Task: estimate the DFT (PBEsol) result for LiCaZnF₆ (P312, #149).
Answer: bulk modulus 64 GPa

Q: What does DFT (PBEsol) give for Ti3In5 (Pmmm)?
A: The bulk modulus is 95 GPa.

Task: estimate the MACE-MPA-0 (machine-learned potential) result for RbInO₂ (R3̄m, #166).
Answer: bulk modulus 76 GPa

Q: What does SevenNet-l3i5 (machine-learned potential) give for Pb3HgSn2S6 (C2/m)?
A: The bulk modulus is 20 GPa.

Task: estimate the DFT (PBEsol) result for BaSrLaCa₃ (I4/mmm, #139).
Answer: bulk modulus 16 GPa

Task: estimate the SevenNet-l3i5 (machine-learned potential) result for ZnZrIrNi (F4̄3m, #216).
Answer: bulk modulus 167 GPa

Q: What does DFT-LDA give for SnBrI₃ (P2₁, #4)?
A: The bulk modulus is 8 GPa.

Q: What does DFT (PBEsol) give for Sr2CaO3 (P-3m1)?
A: The bulk modulus is 100 GPa.

Task: estimate the SevenNet-l3i5 (machine-learned potential) result for CuZnGe (F4̄3m, #216).
Answer: bulk modulus 85 GPa

Task: estimate the DFT (PBEsol) result for Y2Pd4AlGa3 (Amm2).
Answer: bulk modulus 112 GPa

Q: What does DFT (PBEsol) give for ordered AgGa₀.₅Al₀.₅S₂ (I4̄, #82)?
A: The bulk modulus is 74 GPa.

Task: estimate the DFT (PBEsol) result for BeZnCd₄Se₆ (Cm, #8).
Answer: bulk modulus 58 GPa

Q: What does B3LYP+SOC give for BeCdZn₂S₄ (I4̄2m, #121)?
A: The bulk modulus is 70 GPa.

Task: estimate the SevenNet-0 (machine-learned potential) result for Mg₆HgO₇ (I4/mmm, #139).
Answer: bulk modulus 150 GPa

Q: What does DFT (PBEsol) give for GaAlNP (Pmc2₁, #26)?
A: The bulk modulus is 123 GPa.

Task: estimate the DFT (PBEsol) result for YNiSi (P63/mmc).
Answer: bulk modulus 112 GPa

Task: estimate the MACE-MPA-0 (machine-learned potential) result for NbV2Pd3 (P4/mmm).
Answer: bulk modulus 187 GPa

Task: estimate the DFT (PBEsol) result for Sr₈Pt₂PdAu (P1̄, #2).
Answer: bulk modulus 18 GPa

Task: estimate the DFT-LDA result for ScNiC2 (Amm2).
Answer: bulk modulus 201 GPa

Task: estimate the DFT (PBEsol) result for SrRuP (P4/nmm, #129).
Answer: bulk modulus 44 GPa

Task: estimate the DFT-LDA result for Ga2Se5 (I4/m).
Answer: bulk modulus 30 GPa

Q: What does GAM give for LiIrS₂ (P3̄m1, #164)?
A: The bulk modulus is 71 GPa.

Task: estimate the MACE-MPA-0 (machine-learned potential) result for Hf₆C₂O (P3̄1m, #162).
Answer: bulk modulus 169 GPa

Q: What does PET-OMAD-S (machine-learned potential) give for ordered Ga₀.₂₅Al₁.₇₅NP (R3m, #160)?
A: The bulk modulus is 116 GPa.

Task: estimate the DFT (PBEsol) result for Ca₂Y₆Ga₃Si (I4mm, #107).
Answer: bulk modulus 44 GPa

Task: estimate the PET-OMat-S (machine-learned potential) result for BaAu₂SiSe₄ (I222, #23).
Answer: bulk modulus 26 GPa

Q: What does DFT (PBEsol) give for Mg₄IrAgGe₂ (P6̄m2, #187)?
A: The bulk modulus is 85 GPa.

Q: What does SG4 give for ordered RuGa₀.₅Al₀.₅ (P4/mmm, #123)?
A: The bulk modulus is 227 GPa.

Q: What does HSE06 hybrid DFT give for ordered Mg₀.₅Zn₀.₅La (P4/mmm, #123)?
A: The bulk modulus is 39 GPa.

Q: What does PET-OMat-S (machine-learned potential) give for CdTi₂Mo (P4/mmm, #123)?
A: The bulk modulus is 109 GPa.

Task: estimate the MACE-MPA-0 (machine-learned potential) result for Zr₂PdCu₃Al₂ (P3m1, #156).
Answer: bulk modulus 130 GPa

Task: estimate the r2SCAN meta-GGA result for Y4Ti4Ga3Ge (I4mm) (remark: doubtful).
Answer: bulk modulus 79 GPa